single W adatom on the Mo_0.75Cr_0.25 top layer of Mo(110)
functional: transition-state theory on r²SCAN+rVV10 with PBEsol's prefactor
remark: not checked against measurements; the added element's arrangement is assumed
k_hop per path along the easiest direction (T = 25 °C): 4e-05 s⁻¹
k_hop per path along the easiest direction (T = 100 °C): 0.087 s⁻¹
k_hop per path along the easiest direction (T = 250 °C): 560 s⁻¹
k_hop per path along the easiest direction (T = 400 °C): 73000 s⁻¹

amorphous ternary oxide containing indium and zinc in a mole ratio of 1 to 1, nearest metal to an H on metal at interstitial H (charge -1)
functional: r²SCAN ΔSCF
remark: not checked against measurements; a learned potential made the glass; some sites aren't minima in HSE06; some sites include a lasting rearrangement of the glass; most sites probably have a lower form
1σ spread of the In 3d core-level binding-energy shift over 11 sites where that atom is In: 0.27 eV

bare GaN(10-10), ordered monolayer of the phosphonic acid C7H9O3P (R-PO(OH)2 → RPO3H* + H*, R = benzyl, H* on a surface anion), 2.43 molecules per nm², 2 per cell
functional: BEEF-vdW on rev-vdW-DF2 geometries
remark: this kind of calculation missed its lab check; such changes were mostly too negative; protons moved, so the layer isn't quite the equation's product
ΔWF upon coating (vacuum-level offset, band bending not included): 0.46 eV

α-quartz SiO2 [P3221], N on O's site next to S on O's site, charge 0, spin 1/2, about C1 symmetry, nucleus: S with 2 Si at 2.09 Å, part of the defect, 2.78 Å from the atom with the most spin
functional: HSE06 hybrid DFT
remark: the isotropic part lacks core polarization
smallest-magnitude principal value of the ³³S hyperfine tensor: 13.9 MHz
³³S A-tensor eigenvalue with the middle absolute value: 14.0 MHz
largest-magnitude principal component of A(³³S): 65.3 MHz